When Al2Se5 in C2/m (at 4.5 GPa) is calculated with HSE06+D3, the calculated smallest direct gap is 2.342 eV.

We ran CAM-B3LYP on C10H12N2 in P2_1/c (at 0.5 GPa) and found that its calculated smallest direct gap is 7.967 eV.

We ran HSE06+D3(BJ) on C6H5ClN2O2 in Pc (at 0.5 GPa) and found that its calculated smallest direct gap is 2.416 eV.

We ran revTPSS on foordite (Nb2O6Sn) (uniaxial strain ∥ [100]: -1.2%) and found that its calculated smallest direct gap is 1.797 eV.

We ran r²SCAN+D3(BJ) on C46H54Si2 in P-1 (remark: doubtful: the cell isn't fully relaxed) and found that its calculated smallest direct gap is 1.362 eV.

When Pb5HgS6 in C2/m (+1.6% biaxial strain in the (001) plane) is calculated with N12, the calculated smallest direct gap is 1.170 eV.

We ran hybrid DFT (HSE06) on Cd3MgS2Se2 in R3m and found that its calculated smallest direct gap is 1.849 eV.

When AsAu3Bi2H3La3 in R3 is calculated with SCAN, the calculated smallest direct gap is 0.511 eV.